Computed values

An In atom (bonded to 5 O and 1 H; to 6 O without the defect; 2.14 Å from the defect) at an O vacancy holding one H (charge -1; as H on metal; the missing O was bonded to 4 In; nearest metals In at 2.2 Å, In at 2.2 Å, In at 2.2 Å, In at 2.3 Å and In at 3.6 Å) in amorphous multicomponent oxide with In, Ga and Zn cations in a mole ratio of 10:1:1 was studied in r²SCAN (remark: such values missed their lab check, which had only other elements; a learned potential made the glass; it may ionize in a larger cell; metals trap two of the electrons, and in HSE06 such forms are almost never as stable as charge +1), where its ¹¹⁵In quadrupolar coupling constant C_Q equals 229 MHz and its quadrupole asymmetry parameter η equals 0.82.
Within HSE06 on r2SCAN geometries, an In atom (bonded to 5 O at 2.08 to 2.20 Å) in amorphous multicomponent oxide with In, Ga and Zn cations in a mole ratio of 1:4:1 (sample 2, generated by quenching, no defect introduced) (remark: such values missed their lab check, which had only other elements; a learned potential made the glass) is found to have a ¹¹⁵In quadrupolar coupling constant C_Q of 97 MHz.
Within LAK on r2SCAN geometries, an In atom (bonded to 5 O at 2.09 to 2.15 Å) in In₂O₃ (amorphous) (sample 2, generated by quenching, no defect introduced) (remark: such values missed their lab check, which had only other elements; a learned potential made the glass) is found to have a ¹¹⁵In quadrupolar coupling constant C_Q of 255 MHz.
An In atom (bonded to 5 O; 3.43 Å from the defect) at interstitial H (charge -1; as a hydroxyl; nearest metals Zn at 2.5 Å, Zn at 2.6 Å, Ga at 2.9 Å, In at 3.4 Å and Ga at 3.5 Å) in amorphous In-Ga-Zn oxide (In:Ga:Zn = 1:1:2) was studied in HSE06 on r2SCAN geometries (remark: such values missed their lab check, which had only other elements; a learned potential made the glass; metals trap two of the electrons, and in HSE06 such forms are almost never as stable as charge +1), where its ¹¹⁵In quadrupolar coupling constant C_Q equals -159 MHz.
An In atom (bonded to 5 O; 3.14 Å from the defect) at an O vacancy holding two H (charge +2; as one H on metal and a hydroxyl; the missing O was bonded to 3 In; nearest metals In at 1.9 Å, In at 2.1 Å, In at 2.3 Å, In at 3.1 Å and Ga at 3.3 Å) in amorphous multicomponent oxide with In, Ga and Zn cations in a mole ratio of 2:1:1 was studied in LAK on r2SCAN geometries (remark: such values missed their lab check, which had only other elements; a learned potential made the glass), where its ¹¹⁵In quadrupolar coupling constant C_Q equals -124 MHz.
An In atom (bonded to 6 O; 3.70 Å from the defect) at an O vacancy holding one H (charge -1; as H on metal; the missing O was bonded to 2 In and 1 Ga; nearest metals Ga at 1.7 Å, In at 2.1 Å, Zn at 2.7 Å, In at 3.4 Å and Zn at 3.5 Å) in amorphous multicomponent oxide with In, Ga and Zn cations in a mole ratio of 4:2:3 was studied in r²SCAN (remark: such values missed their lab check, which had only other elements; a learned potential made the glass; it may ionize in a larger cell; metals trap two of the electrons, and in HSE06 such forms are almost never as stable as charge +1; includes a lasting rearrangement of the glass), where its ¹¹⁵In quadrupolar coupling constant C_Q equals -159 MHz and its quadrupole asymmetry parameter η equals 0.56.
An In atom (bonded to 5 O and 1 H; to 6 O without the defect; 1.95 Å from the defect) at an O vacancy holding one H (charge +1; as H on metal; the missing O was bonded to 2 In and 2 Zn; nearest metals Zn at 1.9 Å, In at 2.1 Å, In at 2.9 Å, Zn at 3.1 Å and Ga at 3.1 Å) in amorphous In-Ga-Zn oxide (In:Ga:Zn = 3:1:2) was studied in r²SCAN (remark: such values missed their lab check, which had only other elements; a learned potential made the glass), where its ¹¹⁵In quadrupolar coupling constant C_Q equals -169 MHz and its quadrupole asymmetry parameter η equals 0.75.
An In atom (bonded to 5 O; to 6 O without the defect; 3.77 Å from the defect) at an O vacancy holding two H (charge +2; as one H on metal and a hydroxyl; the missing O was bonded to 2 In, 1 Ga and 1 Zn; nearest metals Ga at 1.9 Å, Zn at 2.1 Å, In at 2.3 Å, In at 2.5 Å and Zn at 3.3 Å) in non-crystalline InGaZnO₄ formed by cooling at 3 kelvin per picosecond was studied in HSE06 on r2SCAN geometries (remark: such values missed their lab check, which had only other elements; a learned potential made the glass), where its ¹¹⁵In quadrupolar coupling constant C_Q equals 323 MHz.
Within HSE06 on r2SCAN geometries, an In atom (bonded to 5 O; 3.26 Å from the defect) at interstitial H (charge -1; as a hydroxyl; nearest metals In at 2.5 Å, Zn at 2.6 Å, In at 2.7 Å, In at 2.9 Å and In at 2.9 Å) in amorphous In-Zn mixed oxide with a molar In-to-Zn ratio of 2:1 (remark: such values missed their lab check, which had only other elements; a learned potential made the glass; it may ionize in a larger cell; metals trap two of the electrons, and in HSE06 such forms are almost never as stable as charge +1; includes a lasting rearrangement of the glass) is found to have a ¹¹⁵In quadrupolar coupling constant C_Q of -141 MHz.
Within r2SCAN with semicore states, an In atom (bonded to 6 O at 2.08 to 2.28 Å) in amorphous multicomponent oxide with In, Ga and Zn cations in a mole ratio of 2:3:1 (sample 2, generated by quenching, no defect introduced) (remark: such values missed their lab check, which had only other elements; a learned potential made the glass) is found to have a ¹¹⁵In quadrupolar coupling constant C_Q of 208 MHz.
Within r2SCAN with semicore states, an In atom (bonded to 6 O at 2.09 to 2.38 Å) in amorphous In-Zn mixed oxide with a molar In-to-Zn ratio of 1:1 (sample 2, generated by quenching, no defect introduced) (remark: such values missed their lab check, which had only other elements; a learned potential made the glass) is found to have a ¹¹⁵In quadrupolar coupling constant C_Q of -135 MHz.
Within HSE06 on r2SCAN geometries, an In atom (bonded to 5 O at 2.04 to 2.23 Å) in amorphous In-Ga mixed oxide with a molar In-to-Ga ratio of 1:1 (sample 1, generated by quenching, no defect introduced) (remark: such values missed their lab check, which had only other elements; a learned potential made the glass) is found to have a ¹¹⁵In quadrupolar coupling constant C_Q of 190 MHz.